Calculated properties

Formula & Functional & Remark & Energy relative to an adatom on the pristine sheet (at its deepest site) [eV] & Energy relative to an adatom on the pristine sheet (at the transition state for passing through) [eV] \\
\hline
one In atom on free-standing monolayer h-BN with a single B vacancy, at 2% biaxial tension & RPBE on r2SCAN+rVV10 geometries & the same calculation in r2SCAN+rVV10 missed its lab check & -5.05 & -4.12 \\